DFT-PBEsol predicts that TiMoC (P3m1) (+1% uniaxial strain along [0001]) has a DOS within ~0.2 eV of E_F of 0.612 states/eV per atom, a mean Fermi velocity ⟨v_F⟩ of 1.996 10⁵ m/s, an E_strain of 1.249 meV atom⁻¹ and a uniaxial stress σ (positive in tension) of 3.650 GPa. DFT-PBE predicts that ZrHf2 (P-3m1, trigonal) (pressurized to 1 GPa) has a DOS within ~0.2 eV of E_F of 0.841 states/eV per atom.